First-principles data

Crystal; Space group; Case; Theory; Mean atomic volume [Å^3/atom]
Zr3S2Se2Te2; P-3m1, No. 164; +2% (0001) biaxial strain; BEEF-vdW; 29.4
Sn7S2SeTe4; R3m, No. 160; -; r2SCAN; 29.6